First-principles data

rhombohedral Cu2Pb3Se2Te3 in R3m by r²SCAN => density of states N(E) averaged over approximately EF ± 0.2 eV 0.515 states/eV per atom
tetragonal PdNi2Al in P4/mmm by AM05+SOC => density of states N(E) averaged over approximately EF ± 0.2 eV 0.950 states/eV per atom, largest atomic spin magnetic moment 0.285 μB, maximum absolute site-resolved orbital moment m_orb 0.020 μB
hexagonal ZrVC2 in P63/mmc by BLYP => density of states N(E) averaged over approximately EF ± 0.2 eV 0.523 states/eV per atom
Sc3AlPb in Pm-3m by r2SCAN+rVV10 => density of states N(E) averaged over approximately EF ± 0.2 eV 0.360 states/eV per atom
TaNb in Fd-3m by GGA-PBEsol => density of states N(E) averaged over approximately EF ± 0.2 eV 1.371 states/eV per atom, avg. Fermi velocity vF 5.561 10⁵ m/s, modulus of rigidity (Hill average) 57.37 GPa, aggregate Young's modulus Y (VRH) 156.9 GPa, stiffness matrix element C11 288.8 GPa, stiffness matrix element C12 151.2 GPa
hexagonal TiMoS2Se2 in P-6m2 by DFT-LDA => density of states N(E) averaged over approximately EF ± 0.2 eV 0.424 states/eV per atom, modulus of rigidity (Hill average) 30.33 GPa, aggregate Young's modulus Y (VRH) 77.71 GPa, stiffness matrix element C11 184.1 GPa, stiffness matrix element C12 53.50 GPa, stiffness matrix element C13 18.12 GPa
BaAg2Ge2 in I4/mmm by r²SCAN => density of states N(E) averaged over approximately EF ± 0.2 eV 0.359 states/eV per atom
tetragonal Si2CGe in P-4m2 by MS-PBEl => density of states N(E) averaged over approximately EF ± 0.2 eV 0.138 states/eV per atom